Calculated properties

Within GW (G0W0@r2SCAN), Ag₅(PO₄)Te (P4/nmm, #129) is found to have a computed smallest valence-to-conduction band separation at the same k-point of 1.88 eV, a spectral weight of the quasiparticle peak at the VBM of 0.77, a QP renormalization factor Z_CBM of 0.79, a computed electronic band gap Eg with SOC included of 1.56 eV and a computed Eg^dir (with SOC) of 1.77 eV. Within r2SCAN+U, Ba₄NiTa₁₀O₃₀ (C2, #5) is found to have an electron DOS effective mass of 1.7 mₑ, a CB effective density of states at 300 K of 5.6e+19 per cm³, an energy difference from the first conduction band to the next with the same spin of 0.07 eV, an E_CBM(opposite spin) − E_CBM of 0.01 eV, an effective mass of a hole (m*h) of 2.2 mₑ and an effective hole mass for density of states calculations of 1.6 mₑ. K₂LiBS₃ (C2, #5) was studied in DFT-r2SCAN, where its unsigned quadrupole coupling constant (QCC) of B equals 2.31 MHz and its B NQR frequency ν_NQR (highest line) equals 1.16 MHz. FrTcF₆ (R-3m, #166) was studied in r2SCAN shifted to the HSE06 gap, where its refractive index in the long-wavelength limit equals 1.59, its ion-clamped dielectric constant equals 2.54, its refractive index at 589 nm equals 1.71, its birefringence Δn at long wavelengths equals 0.010, its refractive-index anisotropy at 589 nm equals 0.062 and its direct absorption onset at α = 1 μm⁻¹ equals 2.06 eV. Within DFT-r2SCAN, WFe₂Zn (Fm-3m, #225) (remark: metallic, and in good metals electrons carry most of the heat) is found to have a Pugh's ductility index (B/G) of 1.80, a speed of longitudinal sound waves of 5.22 km s⁻¹, a shear sound velocity of 2.95 km s⁻¹, a vm of 3.28 km s⁻¹, a ΘD of 416 K and a minimum lattice thermal conductivity κ_min of 1.1 W m⁻¹ K⁻¹. Rb2CaV3F12 (R-3m) was studied in DFT-HSE06, where its computed Eg (one spin channel) equals 8.81 eV. CaPtIn (P-62m, #189) was studied in DFT-r2SCAN, where its Pt–In nearest-neighbor distance equals 2.81 angstrom and its Ca–Pt nearest-neighbor distance equals 3.05 angstrom. V2CSb (R-3m) was studied in DFT-r2SCAN, where its ratio of absorption cross-section to particle volume for a small sphere suspended in water at wavelengths of 400 to 700 nm equals 16 μm²/μm³ and its ratio of absorption cross-section to particle volume for a small sphere suspended in water at wavelengths of 700 to 1350 nm equals 3.6 μm²/μm³. BaSrAuP (F-43m, #216) was studied in DFT-HSE06, where its computed smallest valence-to-conduction band separation at the same k-point equals 1.33 eV, its computed electronic band gap Eg with SOC included equals 0.91 eV and its computed Eg^dir (with SOC) equals 1.27 eV. Ce₂AcCuN₄ (Cmcm, #63) was studied in DFT-r2SCAN, where its hole eff. mass (c direction) equals 1.7 mₑ, its hole effective mass along the a axis equals 2.5 mₑ and its b-axis hole effective mass equals 14 mₑ. Within r2SCAN+U, Y₄MgMn₃O₁₂ (P-1, #2) is found to have a Pugh's ductility index (B/G) of 2.10, a speed of longitudinal sound waves of 7.27 km s⁻¹, a shear sound velocity of 3.92 km s⁻¹, a vm of 4.37 km s⁻¹, a ΘD of 584 K and a minimum lattice thermal conductivity κ_min of 1.7 W m⁻¹ K⁻¹. Within r2SCAN+rVV10, Cs₂TaBr₅Cl (I4mm, #107) is found to have a V/N of 33 Å^3/atom. Within DFT-r2SCAN, ScRuSn₂ (I4/mmm, #139) is found to have an imaginary part of the dielectric constant due to interband transitions at 3 eV of 17 and an imaginary part of the dielectric constant due to interband transitions at 5 eV of 7.2. Within r2SCAN+U, manganic phosphate (MnPO₄) (C2/c, #15) is found to have an electron effective mass in a direction tilted 6 degrees from the a axis of 1.6 mₑ, an electron effective mass along [010] of 2.3 mₑ and an electron m* at 6° relative to the a–b plane normal of 10 mₑ. Within DFT-r2SCAN, MnNi4Pt (Cmmm) is found to have an imaginary part of the dielectric constant due to interband transitions at 0.5 eV of 55, an imaginary part of the dielectric constant due to interband transitions at 0.75 eV of 43, an imaginary part of the dielectric constant due to interband transitions at 1 eV of 37, an imaginary part of the dielectric constant due to interband transitions at 1.25 eV of 38, an imaginary part of the dielectric constant due to interband transitions at 1.5 eV of 31 and an imaginary part of the dielectric constant due to interband transitions at 2 eV of 25. Within r2SCAN+rVV10, BaAg₂SiSe₂S₂ (Fmm2, #42) is found to have an electron DOS effective mass of 0.22 mₑ, a CB effective density of states at 300 K of 2.6e+18 per cm³, an E_CB2 − E_CB1 of 1.65 eV, an effective mass of a hole (m*h) of 0.49 mₑ, an effective hole mass for density of states calculations of 0.49 mₑ and an effective valence band density of states (300 K) of 8.6e+18 per cm³. Within DFT-r2SCAN, TiPd₂Zn₃ (P4mm, #99) is found to have a total magnetic moment per atom of 0.0 μB/atom. Within DFT-HSE06, Ag2HgGeTe2S2 (Fmm2) is found to have a computed smallest valence-to-conduction band separation at the same k-point of 0.55 eV, a computed electronic band gap Eg with SOC included of 0.42 eV and a computed Eg^dir (with SOC) of 0.53 eV. Within DFT-r2SCAN, Ca₂MgAg₄Zn₃ (P-4m2, #115) is found to have a lightness in the CIE L*a*b* color space of 93, a colour parameter a* of 0.00, a CIELAB b* of 2 and a CIELAB chroma C* of 2. Cr₅FeIr₆ (Immm, #71) was studied in DFT-r2SCAN, where its iron electric field gradient (Vzz) equals -1.10 ×10²¹ V/m² and its asymmetry parameter of the electric field gradient at Fe equals 0.72. Within DFT-r2SCAN, Mn3Al (I4/mmm) (remark: metallic, and in good metals electrons carry most of the heat) is found to have a Pugh's ductility index (B/G) of 1.40, a speed of longitudinal sound waves of 5.73 km s⁻¹, a shear sound velocity of 3.47 km s⁻¹, a vm of 3.83 km s⁻¹, a ΘD of 480 K and a minimum lattice thermal conductivity κ_min of 1.2 W m⁻¹ K⁻¹. Within DFT-HSE06, BiSc₂TaO₈ (Cmmm, #65) is found to have a computed bandgap of 1.9 eV. Within DFT-r2SCAN, ScPt (Pnma, #62) is found to have a real part of the dielectric function at 633 nm of 3.0 and an absorptive part ε2 of the complex permittivity for 633 nm light of 16. TbBrCl₂ (C2/m, #12) was studied in DFT-HSE06 (remark: 4f levels left out), where its computed bandgap equals 5.3 eV. Within r2SCAN shifted to the HSE06 gap, In₂O(PO₄) (P-1, #2) is found to have a refractive index at 589 nm nearly normal to the ab plane of 1.91, a real part of the refractive index at 589 nm with the electric field 11° off the a axis of 1.95 and a refractive index for 589 nm light polarised at an angle of 7° to the b-axis of 2.18. Within r2SCAN+rVV10, C₁₅H₁₄AuCl₂NS₂ (C2/c, #15) is found to have a nitrogen electric field gradient (Vzz) of -6.23 ×10²¹ V/m², an asymmetry parameter of the electric field gradient at N of 0.05, an unsigned quadrupole coupling constant (QCC) of N of 3.08 MHz, a N NQR frequency ν_NQR (highest line) of 2.35 MHz, a sulfur electric field gradient (Vzz) of -19.3 ×10²¹ V/m² and an asymmetry parameter of the electric field gradient at S of 0.50. Within DFT-HSE06, AlTa₄S₈ (P6₃/mmc, #194) is found to have a computed electronic band gap Eg with SOC included of 0.00 eV. CuIn₂Se₄ (I-4, #82) was studied in r2SCAN+rVV10, where its unscreened free-electron (Drude) plasma energy equals 2.59 eV, its lowest-energy plasmon equals 1.24 eV, its transparency window width above the plasmon energy equals 0.00 eV, its fraction of incident sunlight absorbed by an opaque specimen equals 71 %, its luminous transmittance of a 10 nm thick film equals 82 % and its width of the energy range where the principal components of Re ε differ in sign equals 0.00 eV. Within DFT-r2SCAN, AgPtSbO₆ (P-31c, #163) is found to have a largest local spin moment inside an integration sphere of 0.45 μ_B, a mean spin-splitting energy over the uppermost 1 eV of the occupied bands of 0.030 eV, an avg. spin splitting (CBM to CBM + 1 eV) of 0.027 eV, a largest transport spin polarization of 0.0 % and an energy change from the most favourable altermagnetic order to the most favourable competing order of 11 meV per magnetic atom. Mg₃IrGa₃ (C2/m, #12) was studied in DFT-r2SCAN, where its mean Bader basin volume V_Bader of Mg equals 6.9 Å³, its mean Bader basin volume V_Bader of Ir equals 30.7 Å³ and its mean Bader basin volume V_Bader of Ga equals 26.1 Å³. filled skutterudite LaFe₄P₁₂ was studied in DFT-r2SCAN, where its DOS at the Fermi level equals 0.41 per eV per atom. Within r2SCAN+U shifted to the HSE06 gap, Cs₂UI₂Br₄ (I4/mmm, #139) is found to have a refractive index perpendicular to the c axis at 589 nm of 1.85 and a n (E ∥ c, λ = 589 nm) of 1.87.